Relaxed structures from a DFT study of these cases:
- an O vacancy with added N near the interface of amorphous SiO2 on β-Ga2O3(-201)
- an O vacancy near the interface of amorphous SiO2 on β-Ga2O3(-201)

They can include metastable forms and reference structures, such as a clean host or a free molecule. Learned potentials proposed many of the starting structures, and made any amorphous part.

A periodic cell (Ga60NO155Si33, charge -1), relaxed in r2SCAN:
249
Lattice="10.5862 0 0 0.3246 10.5813 0 0 0 27.0751" pbc="T T T"
Ga 4.113 6.857 0.326
Ga 8.009 0.606 0.398
Ga 10.283 2.897 0.674
Ga 1.778 4.774 0.712
O 9.804 1.111 0.845
O 3.533 5.176 0.844
O 5.842 7.192 0.91
O 8.062 9.405 0.909
O 1.454 3.031 1.12
O 8.978 6.54 1.06
O 2.089 0.332 1.228
O 10.774 8.892 1.274
O 6.955 1.658 1.425
O 3.047 8.017 1.397
Ga 6.39 8.855 1.362
O 4.137 2.389 1.492
O 6.314 4.484 1.467
O 5.146 10.129 1.533
O 9.084 3.874 1.585
O 0.845 5.998 1.689
Ga 4.579 4.099 2.235
Ga 0.176 0.083 2.299
Ga 7.46 3.25 2.335
Ga 6.606 6.114 2.337
Ga 9.052 8.47 2.29
Ga 5.334 1.224 2.369
Ga 2.497 2.105 2.426
Ga 3.546 9.618 2.447
Ga 1.496 7.554 2.458
Ga 9.71 5.473 2.56
O 7.225 8.002 2.989
O 0.809 1.537 3.318
O 1.726 9.324 3.343
O 9.546 10.062 3.272
O 2.998 3.693 3.406
O 5.097 5.688 3.39
O 10.06 7.294 3.427
O 3.508 0.755 3.479
O 5.801 2.884 3.475
O 7.969 5.316 3.46
O 6.396 0.092 3.636
O 8.562 2.276 3.656
O 0.164 4.379 3.728
O 4.575 8.535 3.677
O 2.352 6.532 3.791
Ga 8.056 0.609 4.195
Ga 10.251 2.689 4.227
Ga 1.868 4.822 4.267
Ga 4.073 6.876 4.291
Ga 6.225 9.044 4.293
Ga 3.43 0.946 5.336
Ga 5.608 3.095 5.292
Ga 7.781 5.248 5.315
Ga 9.942 7.34 5.307
Ga 1.555 9.435 5.253
O 1.047 7.773 5.845
O 3.241 9.839 5.844
O 5.122 1.411 5.875
O 7.306 3.564 5.858
O 9.482 5.657 5.882
O 0.067 0.058 6.016
O 6.584 6.442 6.021
O 8.726 8.536 5.985
O 7.908 0.732 6.059
O 2.27 2.16 6.084
O 10.112 2.827 6.086
O 4.446 4.27 6.09
O 1.693 4.925 6.116
O 3.863 7.037 6.12
O 6.028 9.18 6.101
Ga 0.722 1.572 7.114
Ga 8.317 2.481 7.086
Ga 10.518 4.562 7.126
Ga 5.063 5.807 7.133
Ga 2.091 6.676 7.101
Ga 7.205 7.946 7.134
Ga 4.245 8.812 7.146
Ga 9.397 10.058 7.059
Ga 6.11 0.38 7.154
Ga 2.913 3.673 7.155
O 9.518 1.236 8.088
O 3.287 5.424 8.132
O 0.538 6.103 8.128
O 5.457 7.564 8.113
O 2.682 8.214 8.1
O 7.63 9.699 8.096
O 4.866 10.37 8.116
O 6.794 1.907 8.163
O 1.119 3.329 8.166
O 8.96 3.973 8.171
O 10.428 8.962 8.239
O 1.74 0.495 8.331
O 6.118 4.725 8.317
O 8.267 6.828 8.281
O 3.944 2.603 8.392
Ga 7.785 5.173 8.934
Ga 9.946 7.301 8.857
Ga 1.526 9.406 8.877
Ga 3.415 0.934 9.044
Ga 5.615 3.074 9.001
Ga 9.346 1.374 9.933
Ga 0.964 3.451 10.05
Ga 3.134 5.565 9.994
Ga 5.261 7.724 9.996
Ga 7.411 9.874 9.989
O 6.999 8.129 10.408
O 9.153 10.279 10.408
O 4.832 6.002 10.47
O 0.421 1.793 10.572
O 2.643 3.911 10.614
O 4.129 8.971 10.626
O 5.955 0.481 10.743
O 2.005 6.801 10.736
O 9.811 7.339 10.698
O 1.295 9.443 10.696
O 3.137 1.187 10.831
O 5.623 3.287 10.842
O 7.667 5.244 10.791
O 10.364 4.608 10.914
O 8.335 2.352 11.229
Ga 10.214 9.206 11.628
Ga 0.488 6.21 11.693
Ga 7.954 7.093 11.668
Ga 2.693 8.405 11.734
Ga 5.736 4.959 11.826
Ga 1.487 0.735 11.905
Ga 6.42 1.86 11.992
Ga 3.541 2.839 12.019
Ga 8.773 4.178 11.981
Ga 4.668 10.473 12.135
O 8.67 8.682 12.505
O 10.39 0.202 12.654
O 6.369 6.49 12.653
O 2.882 10.026 12.707
O 4.757 1.672 12.815
O 0.704 7.861 12.836
Ga 9.134 1.454 12.89
O 1.925 2.34 12.938
O 4.193 4.456 12.855
O 1.416 5.182 13.016
O 8.983 5.956 12.953
O 3.63 7.302 12.969
O 6.979 3.7 13.175
O 7.508 0.805 13.297
O 9.687 3.142 13.345
N 5.669 9.449 13.298
Ga 3.092 5.724 13.599
Ga 7.436 9.538 13.556
Ga 0.84 3.569 13.737
Ga 5.363 7.712 13.711
Si 8.447 6.547 14.459
Si 0.585 7.854 14.465
O 7.467 7.816 14.59
Si 6.996 3.851 14.828
O 0.867 9.357 14.952
O 1.73 6.86 15.064
O 9.857 7.125 15.078
O 7.841 5.204 15.187
O 4.831 7.159 15.39
O 7.648 2.521 15.524
O 5.509 3.948 15.517
O 0.743 4.195 15.462
O 9.229 0.343 15.63
O 3.147 5.122 15.686
Si 1.522 5.495 15.956
Si 0.468 10.417 16.089
O 1.114 1.134 16.285
Si 8.078 1.232 16.381
O 3.241 2.747 16.436
Si 4.184 4.057 16.411
Si 4.842 7.985 16.73
O 3.887 9.328 16.829
O 6.826 0.333 16.899
O 6.357 8.444 17.158
Si 2.099 1.978 17.284
O 0.965 5.95 17.381
O 0.511 9.538 17.44
O 8.877 1.684 17.71
O 4.487 4.525 17.948
O 4.227 7.103 17.977
Si 6.725 9.765 17.994
O 2.968 1.004 18.213
O 8.073 4.121 18.172
O 1.282 2.933 18.325
Si 3.789 10.067 18.277
Si 10.745 6.262 18.746
O 9.123 6.41 18.679
Si 4.853 5.878 18.798
O 6.455 6.108 18.818
O 5.339 10.112 18.826
Si 8.42 2.702 18.852
Si 0.988 9.185 18.941
O 7.974 9.514 19.019
Si 7.885 5.447 19.084
O 2.581 9.388 19.153
O 0.713 7.646 19.32
O 7.046 2.19 19.561
Si 0.593 3.43 19.713
O 0.508 5.042 19.732
O 9.688 2.811 19.848
O 10.548 10.086 19.839
O 4.286 5.878 20.321
Si 8.995 9.788 20.255
O 7.9 4.964 20.634
O 8.113 0.453 21.102
Si 6.94 1.544 21.052
O 1.369 3.051 21.06
O 5.5 0.852 21.301
O 9.082 8.555 21.309
O 3.311 10.266 21.719
Si 4.385 5.577 21.925
Si 7.299 4.345 22.009
O 3.537 2.292 22.119
O 7.324 2.726 22.084
Si 4.127 0.808 22.154
O 5.732 4.713 22.154
Si 2.329 3.326 22.323
O 3.024 4.784 22.336
O 0.871 8.786 22.537
Si 9.807 8.662 22.763
Si 2.155 9.769 22.812
O 4.51 6.859 22.915
O 8.26 4.92 23.166
O 1.186 0.581 23.285
O 9.272 10.015 23.5
O 9.302 7.352 23.576
O 4.505 0.537 23.703
O 1.488 3.081 23.715
O 3.051 9.179 24.018
Si 8.264 6.215 24.136
O 6.723 6.624 24.268
Si 0.941 1.709 24.394
Si 5.216 7.182 24.373
O 5.534 8.771 24.587
Si 4.393 9.885 24.636
O 9.949 1.596 24.752
Si 9.006 0.245 24.9
O 8.729 5.789 25.606
O 4.279 6.713 25.588
O 7.693 0.734 25.673
O 1.707 1.406 25.803
O 9.932 9.689 25.907
O 4.095 10.428 26.132
O 0.234 7.226 26.307
O 1.806 9.366 26.334
Si 2.275 0.15 26.679
O 10.726 4.632 26.72
Si 0.375 8.774 26.702
Si 9.796 6.033 26.776

A periodic cell (Ga60NO155Si33, net moment 1 μB), relaxed in r2SCAN:
249
Lattice="10.5862 0 0 0.3246 10.5813 0 0 0 27.0751" pbc="T T T"
Ga 4.104 6.847 0.314
Ga 8.001 0.601 0.387
Ga 10.271 2.894 0.656
Ga 1.767 4.769 0.7
O 9.792 1.109 0.847
O 3.521 5.172 0.848
O 5.83 7.182 0.909
O 8.056 9.401 0.905
O 1.436 3.031 1.128
O 8.973 6.54 1.06
O 2.078 0.331 1.23
Ga 6.382 8.847 1.337
O 10.768 8.889 1.274
O 6.949 1.647 1.424
O 3.039 8.007 1.394
O 4.124 2.385 1.489
O 6.303 4.48 1.468
O 5.141 10.12 1.534
O 9.078 3.864 1.587
O 0.84 5.983 1.698
Ga 4.566 4.095 2.227
Ga 0.161 0.081 2.291
Ga 7.449 3.243 2.322
Ga 6.593 6.11 2.336
Ga 9.042 8.462 2.281
Ga 5.324 1.218 2.356
Ga 2.483 2.099 2.419
Ga 1.486 7.549 2.444
Ga 3.533 9.613 2.432
Ga 9.701 5.465 2.549
O 7.211 7.999 2.985
O 0.798 1.527 3.325
O 1.715 9.317 3.34
O 9.534 10.055 3.273
O 2.988 3.683 3.412
O 5.087 5.682 3.395
O 10.049 7.287 3.426
O 3.496 0.748 3.472
O 5.791 2.877 3.47
O 7.961 5.314 3.46
O 6.375 0.098 3.647
O 8.541 2.278 3.667
O 0.14 4.382 3.745
O 4.548 8.539 3.685
O 2.329 6.537 3.8
Ga 8.043 0.604 4.183
Ga 10.237 2.684 4.215
Ga 1.853 4.82 4.251
Ga 4.055 6.873 4.278
Ga 6.207 9.042 4.273
Ga 1.545 9.423 5.237
Ga 3.417 0.938 5.318
Ga 5.597 3.082 5.279
Ga 7.777 5.226 5.304
Ga 9.939 7.321 5.296
O 5.1 1.408 5.886
O 7.287 3.554 5.876
O 9.465 5.651 5.905
O 1.032 7.771 5.864
O 3.221 9.838 5.855
O 0.054 0.041 6.016
O 6.583 6.418 6.029
O 8.726 8.513 5.997
O 7.894 0.716 6.06
O 2.26 2.145 6.089
O 10.097 2.814 6.085
O 4.439 4.258 6.087
O 1.683 4.916 6.113
O 3.855 7.029 6.118
O 6.02 9.165 6.093
Ga 9.393 10.04 7.044
Ga 6.102 0.362 7.133
Ga 0.702 1.561 7.093
Ga 8.304 2.462 7.084
Ga 2.899 3.67 7.13
Ga 10.51 4.546 7.119
Ga 5.057 5.789 7.113
Ga 2.085 6.666 7.094
Ga 7.203 7.924 7.111
Ga 4.237 8.799 7.126
O 9.503 1.219 8.093
O 3.28 5.414 8.13
O 0.538 6.083 8.138
O 5.454 7.549 8.104
O 2.686 8.199 8.116
O 7.619 9.677 8.089
O 4.86 10.354 8.122
O 6.784 1.879 8.18
O 1.107 3.315 8.167
O 8.954 3.95 8.183
O 1.705 0.488 8.329
O 6.1 4.72 8.331
O 8.242 6.825 8.315
O 10.411 8.955 8.257
O 3.926 2.613 8.386
Ga 9.94 7.281 8.84
Ga 7.777 5.15 8.922
Ga 1.517 9.391 8.865
Ga 3.384 0.944 8.976
Ga 5.604 3.061 8.985
Ga 9.34 1.349 9.934
Ga 0.951 3.43 10.042
Ga 3.126 5.533 9.983
Ga 5.26 7.681 9.962
Ga 7.417 9.842 9.955
O 9.141 10.258 10.422
O 4.818 5.979 10.485
O 6.969 8.124 10.455
O 0.408 1.776 10.59
O 2.631 3.884 10.622
O 9.812 7.315 10.694
O 4.154 8.929 10.657
O 1.306 9.428 10.697
O 5.963 0.418 10.778
O 3.143 1.152 10.79
O 5.611 3.252 10.84
O 7.655 5.213 10.796
O 2.014 6.776 10.754
O 10.351 4.582 10.926
O 8.316 2.303 11.265
Ga 7.977 7.047 11.627
Ga 10.219 9.179 11.611
Ga 0.49 6.182 11.692
Ga 2.684 8.372 11.747
Ga 5.735 4.931 11.816
Ga 1.476 0.707 11.909
Ga 4.638 10.482 11.922
Ga 6.42 1.847 11.992
Ga 3.541 2.817 12.021
Ga 8.769 4.146 11.993
O 8.666 8.647 12.492
O 10.38 0.168 12.657
O 6.373 6.473 12.656
O 2.92 10.01 12.69
O 4.753 1.605 12.796
O 0.706 7.854 12.832
Ga 9.131 1.421 12.921
O 1.927 2.309 12.935
O 4.197 4.426 12.857
O 1.41 5.152 13.015
O 8.975 5.946 12.956
O 3.632 7.272 12.996
N 5.699 9.38 13.129
O 6.975 3.684 13.178
O 7.497 0.761 13.352
O 9.685 3.113 13.357
Ga 3.079 5.683 13.604
Ga 7.517 9.515 13.585
Ga 0.842 3.539 13.748
Ga 5.36 7.625 13.725
Si 8.431 6.559 14.446
Si 0.575 7.867 14.466
O 7.422 7.837 14.572
Si 6.988 3.855 14.836
O 0.874 9.368 14.948
O 1.694 6.851 15.06
O 9.813 7.183 15.061
O 7.808 5.232 15.178
O 4.823 7.216 15.41
O 7.655 2.535 15.525
O 5.499 3.955 15.511
O 0.743 4.186 15.462
O 9.239 0.358 15.624
O 3.146 5.136 15.666
Si 1.512 5.491 15.962
Si 0.477 10.425 16.096
O 1.123 1.141 16.289
Si 8.09 1.246 16.39
O 3.228 2.765 16.427
Si 4.176 4.069 16.413
Si 4.841 8.015 16.77
O 3.897 9.361 16.842
O 6.834 0.338 16.882
O 6.364 8.466 17.164
Si 2.096 1.996 17.294
O 0.955 5.947 17.382
O 0.514 9.54 17.439
O 8.886 1.696 17.714
O 4.474 4.545 17.941
O 4.224 7.119 17.992
Si 6.736 9.788 18.006
O 2.982 1.038 18.222
O 8.079 4.128 18.172
O 1.275 2.951 18.324
Si 3.795 10.1 18.296
O 9.123 6.42 18.681
Si 4.853 5.887 18.81
O 6.454 6.113 18.802
Si 10.745 6.27 18.756
O 5.349 10.136 18.831
Si 8.425 2.713 18.862
Si 0.991 9.197 18.946
O 7.987 9.535 19.016
Si 7.884 5.455 19.087
O 2.583 9.414 19.153
O 0.725 7.655 19.314
O 7.05 2.191 19.558
Si 0.596 3.441 19.726
O 0.51 5.053 19.742
O 10.552 10.101 19.836
O 9.691 2.821 19.856
O 4.288 5.883 20.326
Si 9.002 9.801 20.264
O 7.889 4.971 20.632
O 8.113 0.462 21.107
Si 6.938 1.553 21.055
O 1.383 3.055 21.06
O 5.496 0.865 21.297
O 9.092 8.561 21.306
O 3.312 10.281 21.724
Si 4.382 5.586 21.935
Si 7.295 4.354 22.014
O 3.54 2.302 22.145
O 7.323 2.736 22.082
Si 4.13 0.818 22.165
O 5.729 4.722 22.161
Si 2.33 3.335 22.334
O 3.02 4.796 22.341
O 0.877 8.793 22.535
Si 9.815 8.665 22.763
Si 2.158 9.779 22.818
O 4.508 6.875 22.915
O 8.264 4.928 23.162
O 1.185 0.588 23.294
O 9.275 10.018 23.496
O 9.308 7.357 23.575
O 4.524 0.533 23.706
O 1.477 3.092 23.718
O 3.055 9.189 24.023
Si 8.263 6.225 24.13
O 6.723 6.636 24.257
Si 0.931 1.719 24.397
Si 5.215 7.186 24.376
O 5.529 8.771 24.622
Si 4.396 9.893 24.646
O 9.939 1.603 24.755
Si 9.001 0.248 24.895
O 8.718 5.798 25.604
O 4.276 6.695 25.583
O 7.684 0.732 25.666
O 1.69 1.419 25.812
O 9.924 9.692 25.908
O 4.087 10.447 26.136
O 0.234 7.225 26.311
O 1.801 9.371 26.335
Si 2.265 0.16 26.676
O 10.713 4.631 26.717
Si 0.37 8.776 26.698
Si 9.787 6.036 26.769

A periodic cell (Ga60NO155Si33, charge +3), relaxed in r2SCAN:
249
Lattice="10.5862 0 0 0.3246 10.5813 0 0 0 27.0751" pbc="T T T"
Ga 4.101 6.834 0.315
Ga 7.998 0.598 0.37
Ga 10.273 2.891 0.615
Ga 1.762 4.769 0.678
O 9.776 1.119 0.859
O 3.517 5.164 0.874
O 5.825 7.169 0.915
O 8.054 9.404 0.913
O 8.988 6.532 1.055
O 2.071 0.36 1.229
O 1.424 3.047 1.151
Ga 6.377 8.844 1.298
O 10.769 8.891 1.271
O 6.939 1.655 1.417
O 3.033 8.001 1.383
O 4.125 2.398 1.522
O 6.296 4.483 1.508
O 5.137 10.122 1.508
O 9.08 3.855 1.579
O 0.849 5.978 1.705
Ga 0.151 0.087 2.279
Ga 7.469 3.233 2.331
Ga 4.536 4.128 2.252
Ga 9.041 8.469 2.279
Ga 5.335 1.195 2.364
Ga 2.446 2.091 2.427
Ga 6.599 6.14 2.362
Ga 1.459 7.573 2.427
Ga 3.524 9.616 2.398
Ga 9.701 5.46 2.541
O 7.205 7.996 2.982
O 0.793 1.519 3.345
O 1.722 9.329 3.329
O 9.539 10.052 3.281
O 2.988 3.678 3.424
O 5.081 5.686 3.405
O 10.049 7.288 3.419
O 3.512 0.766 3.456
O 5.792 2.88 3.468
O 7.958 5.299 3.456
O 6.378 0.102 3.644
O 8.535 2.276 3.673
O 0.134 4.383 3.747
O 4.539 8.55 3.669
O 2.311 6.547 3.795
Ga 8.051 0.592 4.192
Ga 10.235 2.685 4.223
Ga 1.841 4.825 4.251
Ga 4.04 6.893 4.272
Ga 6.2 9.041 4.261
Ga 1.55 9.442 5.223
Ga 3.42 0.954 5.309
Ga 5.604 3.09 5.289
Ga 7.789 5.227 5.306
Ga 9.95 7.329 5.289
O 3.228 9.853 5.845
O 5.104 1.415 5.882
O 7.293 3.555 5.877
O 9.473 5.662 5.906
O 1.052 7.779 5.853
O 0.058 0.049 6.018
O 6.593 6.419 6.027
O 8.742 8.518 6
O 7.895 0.72 6.064
O 2.263 2.156 6.086
O 10.095 2.821 6.09
O 4.443 4.268 6.082
O 1.689 4.929 6.111
O 3.859 7.039 6.114
O 6.026 9.167 6.085
Ga 9.404 10.047 7.046
Ga 6.115 0.366 7.124
Ga 0.698 1.574 7.089
Ga 8.309 2.467 7.096
Ga 2.894 3.685 7.125
Ga 10.512 4.556 7.122
Ga 5.066 5.797 7.109
Ga 2.095 6.674 7.1
Ga 7.219 7.925 7.098
Ga 4.252 8.808 7.108
O 9.503 1.224 8.104
O 3.293 5.426 8.132
O 0.547 6.093 8.137
O 5.464 7.554 8.098
O 2.703 8.216 8.118
O 7.629 9.677 8.081
O 4.868 10.358 8.12
O 6.783 1.881 8.185
O 1.113 3.328 8.163
O 8.959 3.959 8.187
O 1.702 0.501 8.322
O 6.101 4.729 8.342
O 8.244 6.837 8.333
O 10.424 8.959 8.264
O 3.93 2.631 8.378
Ga 9.95 7.284 8.844
Ga 3.379 0.964 8.931
Ga 7.783 5.155 8.929
Ga 1.525 9.405 8.861
Ga 5.608 3.068 8.987
Ga 5.291 7.659 9.945
Ga 7.451 9.836 9.933
Ga 9.35 1.356 9.95
Ga 0.954 3.448 10.035
Ga 3.145 5.524 9.987
O 9.164 10.252 10.426
O 4.838 5.975 10.504
O 6.978 8.138 10.474
O 0.429 1.785 10.58
O 2.646 3.873 10.617
O 2.021 6.771 10.742
O 9.828 7.329 10.703
O 4.171 8.907 10.658
O 1.345 9.443 10.707
O 5.994 0.417 10.763
O 3.163 1.127 10.77
O 7.655 5.216 10.808
O 5.596 3.24 10.853
O 10.353 4.592 10.923
O 8.327 2.304 11.281
Ga 8.009 7.05 11.615
Ga 10.241 9.181 11.621
Ga 0.504 6.175 11.706
Ga 2.673 8.331 11.741
Ga 5.76 4.921 11.843
Ga 4.675 10.494 11.806
Ga 1.471 0.742 11.893
Ga 6.469 1.86 11.98
Ga 3.55 2.848 12.035
Ga 8.785 4.14 11.998
O 8.678 8.658 12.507
O 10.401 0.177 12.652
O 6.367 6.51 12.657
O 2.959 10.011 12.65
O 4.78 1.58 12.771
O 0.728 7.87 12.83
O 1.949 2.309 12.931
O 4.204 4.439 12.869
Ga 9.156 1.417 13.008
O 1.438 5.143 13.005
O 8.975 5.962 12.956
O 3.632 7.269 12.996
N 5.698 9.39 13.061
O 6.979 3.718 13.173
O 7.495 0.768 13.346
O 9.71 3.118 13.36
Ga 7.523 9.538 13.586
Ga 3.082 5.689 13.671
Ga 5.341 7.65 13.744
Ga 0.865 3.543 13.77
Si 8.435 6.576 14.445
Si 0.582 7.9 14.474
O 7.379 7.85 14.536
Si 6.992 3.878 14.848
O 0.909 9.396 14.941
O 9.785 7.264 15.047
O 1.67 6.844 15.05
O 7.811 5.262 15.176
O 4.789 7.24 15.407
O 7.666 2.55 15.498
O 5.503 3.991 15.502
O 0.748 4.198 15.468
O 9.274 0.411 15.569
O 3.149 5.162 15.667
Si 1.507 5.501 15.99
Si 0.499 10.457 16.096
O 1.153 1.162 16.282
Si 8.117 1.27 16.379
O 3.238 2.789 16.401
Si 4.188 4.088 16.424
O 6.871 0.337 16.846
Si 4.831 8.041 16.782
O 3.887 9.38 16.834
O 6.369 8.483 17.116
Si 2.118 2.023 17.294
O 0.946 5.969 17.393
O 0.499 9.569 17.431
O 8.923 1.723 17.689
O 4.476 4.567 17.944
O 4.232 7.134 17.994
Si 6.756 9.796 17.98
O 3.027 1.079 18.211
O 8.11 4.15 18.168
O 1.3 2.983 18.312
Si 3.803 10.131 18.29
O 9.138 6.438 18.715
Si 4.867 5.904 18.822
O 6.466 6.127 18.79
Si 10.758 6.29 18.79
O 5.367 10.136 18.8
Si 8.463 2.732 18.852
Si 0.983 9.231 18.946
O 8 9.527 18.984
Si 7.895 5.468 19.094
O 2.575 9.469 19.14
O 0.746 7.684 19.314
O 7.084 2.193 19.524
Si 0.633 3.455 19.729
O 0.546 5.069 19.762
O 10.534 10.123 19.835
O 9.726 2.832 19.852
O 4.299 5.903 20.336
Si 8.985 9.799 20.255
O 7.875 4.973 20.634
Si 6.913 1.565 21.018
O 1.45 3.037 21.04
O 8.045 0.431 21.105
O 5.428 0.95 21.213
O 9.09 8.552 21.29
O 3.274 10.328 21.727
Si 4.374 5.592 21.942
Si 7.28 4.349 22.009
O 7.303 2.733 22.062
Si 4.128 0.828 22.163
O 5.719 4.732 22.182
O 3.521 2.296 22.339
Si 2.313 3.35 22.367
O 3.012 4.808 22.352
O 0.866 8.813 22.535
Si 9.807 8.661 22.744
Si 2.137 9.805 22.821
O 4.506 6.882 22.938
O 8.243 4.922 23.167
O 1.163 0.596 23.351
O 9.247 10.001 23.491
O 4.656 0.409 23.64
O 9.314 7.351 23.569
O 1.387 3.136 23.713
O 3.052 9.203 24.014
Si 8.265 6.227 24.113
O 6.73 6.67 24.268
Si 0.858 1.762 24.395
Si 5.204 7.153 24.401
Si 4.384 9.899 24.65
O 9.862 1.623 24.742
O 5.452 8.719 24.816
Si 8.964 0.244 24.873
O 8.711 5.8 25.598
O 4.266 6.595 25.594
O 7.639 0.698 25.664
O 1.575 1.487 25.853
O 9.916 9.718 25.915
O 3.715 0.001 26.084
O 0.242 7.235 26.311
O 1.801 9.402 26.34
Si 2.219 0.224 26.655
O 10.716 4.635 26.71
Si 9.788 6.045 26.744
Si 0.368 8.792 26.683
